With HSE06, we obtain for a vanadium atom occupying a Zr lattice site in baddeleyite (ZrO2) (charge -2, spin 3/2, about C1 symmetry) a net spin on all the O atoms of 0.24 electrons, a net spin on all the V atoms of 2.69 electrons and a net spin on all the Zr atoms of 0.07 electrons.